Calculated properties

| Compound | Space group | Theory | Band gap pressure coefficient [meV/GPa] | Computed band-gap deformation potential dE_g/d ln V [eV] | Computed V(∂E_g^dir/∂V) [eV] | B [GPa] |
|---|---|---|---|---|---|---|
| SrZn2F6 | P-31m | r²SCAN | 29.2 | -2.15 | -2.56 | 73.8 |